Within r2SCAN meta-GGA, Ni₂PtS₄ in Imma is found to have a ΔH_f of -0.47 eV atom⁻¹. Ga₃IrLa₄ in Pmm2 was studied in r2SCAN meta-GGA, where its ΔH_f equals -0.70 eV atom⁻¹. AsGdORh in P4/nmm was studied in r2SCAN meta-GGA, where its ΔH_f equals -2.10 eV atom⁻¹. Within r2SCAN meta-GGA, Co₂CuNi₂ in P3̄m1 is found to have a ΔH_f of 0.01 eV atom⁻¹. Within r2SCAN meta-GGA, Cu₈SiZn₂ in C2/m is found to have a ΔH_f of -0.07 eV atom⁻¹. Al₂FeHf₂V in Amm2 was studied in r2SCAN meta-GGA, where its ΔH_f equals -0.34 eV atom⁻¹. Within r2SCAN meta-GGA, IrMg₂Y in Cmcm is found to have a ΔH_f of -0.51 eV atom⁻¹. Within r2SCAN meta-GGA, Ca₂RhSr in Cmcm is found to have a ΔH_f of -0.26 eV atom⁻¹. Within r2SCAN meta-GGA, LaRh2SnP in P4/nmm is found to have a ΔH_f of -1.03 eV atom⁻¹. Within r2SCAN+rVV10, sodium tetrachloroiodate in C2/c is found to have a ΔH_f of -0.93 eV atom⁻¹. Within r2SCAN meta-GGA, BLaNi₂Ru in P4/mmm is found to have a ΔH_f of -0.31 eV atom⁻¹. Measurements on Al2Si2O5(OH)4 (Cc) find a formation enthalpy of -983.5 kcal/mol (dickite, 298 K). Al2Si2O5(OH)4 in Cc was studied in r2SCAN+rVV10, where its ΔH_f equals -2.46 eV atom⁻¹.